{"formula": "La2In5Sn", "sg": "No. 55", "xc": "r²SCAN", "N_5d(E_F) of La in states/(eV·La atom)": 0.44, "N_4f(E_F) of La in states/(eV·La atom)": 0.11, "N_5s(E_F) of In in states/(eV·In atom)": 0.068, "N_5p(E_F) of In in states/(eV·In atom)": 0.25, "N_5s(E_F) of Sn in states/(eV·Sn atom)": 0.065, "N_5p(E_F) of Sn in states/(eV·Sn atom)": 0.27}
{"formula": "V6IrGa", "sg": "No. 200", "xc": "r²SCAN", "K_0 [GPa]": 219}